Formula & Symmetry & Method & Result \\
\hline
SrY2Si6 & P6/mmm & r²SCAN & nearest neighbours (Si–Si) 2.31 Å; nearest neighbours (Y–Si) 3.14 Å; nearest neighbours (Sr–Si) 3.17 Å \\
CoSO4 & Pnma & r²SCAN+U & elastic constant (C11) 191 GPa; elastic constant (C12) 62.7 GPa; elastic constant (C13) 71.6 GPa; elastic constant (C22) 122 GPa; elastic constant (C23) 42.7 GPa; elastic constant (C33) 122 GPa \\
Ni$_2$AuGa$_2$ & #127 & r²SCAN & states at Fermi level with spin-orbit coupling 0.40 per eV per atom \\
manganese oxyhydroxide (MnO(OH)) & #62 & r²SCAN+U shifted to the HSE06 gap & onset of direct absorption at 1 per μm 3.25 eV; calculated onset above band gap 0.08 eV; onset of direct absorption at 10 per μm 3.42 eV; direct absorption at 589 nm 0.00 per μm; efficiency of an ideal solar cell 0.5 μm thick by direct absorption 2.5 % \\
Ce2TeF4 & R-3m & r²SCAN+U shifted to the HSE06 gap & refractive index at long wavelengths 2.12; electronic permittivity 4.47; refractive index at 589 nm 2.21; birefringence at long wavelengths 0.055; birefringence at 589 nm 0.052; Abbe number 14 \\
BaGa$_2$Te$_4$ & #125 & r²SCAN+rVV10 & electrons per atom (filled shells, Ba 5p) 6.0; band centre from the valence band top (filled shells, Ba 5p) -12.95 eV; electrons per atom (filled shells, Ga 4s) 1.1; band centre from the valence band top (filled shells, Ga 4s) -6.47 eV; electrons per atom (filled shells, Ga 4p) 1.9; electrons per atom (filled shells, Te 5s) 1.7 \\
Sc$_3$Rh$_4$Ge & #123 & r²SCAN & permittivity at 633 nm (ε1) -0.10; permittivity at 633 nm (ε2) 13 \\
Zr$_2$Ti$_3$Co$_2$ & #12 & r²SCAN & states at the Fermi level per eV per atom of its element (Zr 4d) 1.06; states at the Fermi level per eV per atom of its element (Ti 3d) 0.85; states at the Fermi level per eV per atom of its element (Co 3d) 0.63 \\
MnAmI$_6$ & #12 & r²SCAN+U+rVV10 & magnetic moment 0.00 μB/atom \\
La$_3$Al$_3$Si$_2$ & #63 & r²SCAN & wavelength (dip in reflectance) 430 nm; reflectance (dip in reflectance) 44 % \\
Hf$_4$C$_2$SbS & #187 & r²SCAN & unscreened plasma energy of free electrons 3.93 eV; least unscreened plasma energy over polarisations 2.19 eV; lowest plasmon 20.13 eV; plasmonic quality −ε1/ε2 at 633 nm 0.29; sunlight absorbed by an opaque piece 44 %; daylight through a 10 nm film 34 % \\
CaCeO2Te & I4mm & r²SCAN with spin–orbit coupling & valence spin splitting 14 meV; valence spin splitting coefficient α 0.33 eV Å; conduction spin splitting 75 meV \\